Calculations on Mo$_{12}$PtGe$_{3}$ [Pmmm, orthorhombic] with optB88-vdW yield an average DOS within approximately ±0.4 eV of the Fermi level of 0.548 states/eV per atom.
Calculations on a neutral vacant Ge site (VGe) in MgLaPtGe$_{2}$ [I$\bar{4}$m2, tetragonal] (25-atom supercell) with DFT (PBEsol) yield an average DOS within approximately ±0.4 eV of the Fermi level of 0.403 states/eV per atom.
With r²SCAN+SOC, we obtain for Y2NiPd7P4 [C2/m] (far pair) an average DOS within approximately ±0.4 eV of the Fermi level of 0.396 states/eV per atom.
With r2SCAN meta-GGA, we obtain for a Fe substitutional on Cu (FeCu) (next to 7 Cu, 2 Ni and 3 Zn) in NiCu$_{7}$Zn$_{4}$ [P$\bar{1}$, triclinic] (on 1 of 14 sublattice sites) an average DOS within approximately ±0.4 eV of the Fermi level of 0.345 states/eV per atom, a DOS spin polarization near E$_{F}$ of -16.06 %, a net spin magnetisation per cell of 3.608 Bohr magnetons and a maximum local spin moment of 3.059 Bohr magnetons.